Computed values

(11-20) CoAg surface (space group R-3m), t_film = 9.5 Å | GGA-PBEsol (remark: doubtful: it includes the strain energy of another functional's geometry) | surface energy σ: 1.31 J/m^2
PdMg3 (space group Pm-3m), (111) surface, 9.6 Å film | GGA-PBEsol | surface energy σ: 0.91 J/m^2
(0 1 0) Ni3Al2Sb2 surface (space group Cm), t_film = 9.8 Å | PET-OMat-S (machine-learned potential) | surface energy σ: 1.11 J/m^2
(1 0 0) HfZrTi2O8 surface (space group I-4m2), t_film = 3.4 Å | GGA-PBEsol (remark: doubtful: it includes the strain energy of another functional's geometry) | surface energy σ: 0.88 J/m^2
(10-10) wurtzite CdTe surface, t_film = 15.9 Å | SevenNet-0 (machine-learned potential) | surface energy σ: 0.16 J/m^2
(1 0 0) Hf2CSi surface (space group Pmn21), t_film = 8.0 Å | PET-OMat-S (machine-learned potential) | surface energy σ: 2.12 J/m^2
(10-10) Be2GaTi3 surface (space group P-3m1), t_film = 7.3 Å | r²SCAN (remark: doubtful: it includes the strain energy of another functional's geometry) | surface energy σ: 2.19 J/m^2
AuIn4 (space group C2/m), (100) surface, 6.0 Å film | GGA-PBEsol | surface energy σ: 0.52 J/m^2
(0 1 0) MoFe surface (space group Cmme), t_film = 8.3 Å | GGA-PBE (remark: doubtful: it includes the strain energy of another functional's geometry) | surface energy σ: 2.41 J/m^2
(1 1 0) Zr2OsCu surface (space group P4/mmm), t_film = 4.6 Å | GGA-PBE | surface energy σ: 1.54 J/m^2
(11-20) Ga3As2Sb surface (space group P3m1), t_film = 8.4 Å | GGA-PBEsol (remark: doubtful: it includes the strain energy of another functional's geometry) | surface energy σ: 0.57 J/m^2
InAlAsSb (space group R3m), (11-20) surface, 4.3 Å film | LDA (remark: doubtful: it includes the strain energy of another functional's geometry) | surface energy σ: 0.49 J/m^2